Calculated properties

According to r2SCAN, NbW3C2N2 in Pmm2, no. 25 (+2% biaxial strain in the (001) plane) has a V/N of 10.8 Å³/atom.
According to PBE, cinnabar mercuric telluride (+2% biaxial strain in the (0001) plane) has a frequency of the lowest Γ-point optical mode (negative values denote imaginary frequencies) of 17.93 cm-1.